| Crystal | Space group | Case | Theory | Result | experiment |
|---|---|---|---|---|---|
| tetragonal MgAl₂O₄ | I4₁/amd, No. 141 | - | HSE06 | theoretical widest gap in the density of states around EF 7.205 eV; theoretical energy gap between occupied and unoccupied states 7.205 eV | - |
| SOD-ZnO | - | nitrogen substituting for oxygen (N(O)), 1 out of 12 | r2SCAN | theoretical widest gap in the density of states around EF 0.506 eV; theoretical energy gap between occupied and unoccupied states 0.424 eV | undoped ZnO (hexagonal): band gap 3.2 eV (300 K, direct) |
| tetragonal KMnF₃ | I4/mcm, No. 140 | copper substituting for manganese (Cu(Mn)), 1 out of 8 | HSE06 | theoretical widest gap in the density of states around EF 2.504 eV; theoretical energy gap between occupied and unoccupied states 1.918 eV; net spin magnetization integrated over the cell 4 μ_B; max. atomic spin moment ms 4.617 μ_B | - |
| thortveitite-type Ca2As2O7 | C2/m | Ge substituting for As, 1 in 6 | HSE06 | theoretical widest gap in the density of states around EF 3.111 eV; theoretical energy gap between occupied and unoccupied states 2.299 eV; net spin magnetization integrated over the cell 1 μ_B; max. atomic spin moment ms 0.731 μ_B | - |
| tetragonal Ga₂AlBN₄ | P4̄2m, No. 111 | neutral vacant nitrogen site (Va(N)), 32-atom supercell | LDA | theoretical widest gap in the density of states around EF 2.623 eV; theoretical energy gap between occupied and unoccupied states 0.044 eV | - |
| triclinic W₂CrTeO₁₂ | P1, No. 1 | neutral vacant oxygen site (Va(O)) (site 10 of 12), 32-atom supercell | evGW0@PBEsol | theoretical widest gap in the density of states around EF 3.612 eV; theoretical energy gap between occupied and unoccupied states 3.612 eV | - |
| Sc2GeSb2Te7 | P-3m1 | Se substituting for Te (next to 3 Sc), 1 in 21 | HSE06 | theoretical widest gap in the density of states around EF 0.534 eV; theoretical energy gap between occupied and unoccupied states 0.534 eV | - |
| monoclinic Zn₃SSe₂ | Cm, No. 8 | arsenic substituting for selenium (As(Se)) (site 1 of 4), 1 out of 12 | HSE06 | theoretical widest gap in the density of states around EF 2.058 eV; theoretical energy gap between occupied and unoccupied states 0.000 eV | - |